{"formula": "hexagonal boron nitride", "case": "C-Be pair (CB–BeB), lattice parameters fixed at measured values, defect charge -1, total spin 1/2, approximate point group Cs", "xc": "r2SCAN on HSE06 geometries", "N↑ − N↓ summed over all B atoms [electrons]": 0.38, "N↑ − N↓ summed over all Be atoms [electrons]": 0.01, "N↑ − N↓ summed over all C atoms [electrons]": 0.51, "N↑ − N↓ summed over all N atoms [electrons]": 0.10}
{"formula": "zinc blende carborundum", "case": "H-B pair (H_i–B_C), 3C polytype, charge state +1, S = 1/2, approximately C_2v symmetry", "xc": "r2SCAN on HSE06 geometries", "remark": "probably depends on the cell's size", "N↑ − N↓ summed over all B atoms [electrons]": 0.18, "N↑ − N↓ summed over all C atoms [electrons]": 0.69, "N↑ − N↓ summed over all H atoms [electrons]": 0.01, "N↑ − N↓ summed over all Si atoms [electrons]": 0.11}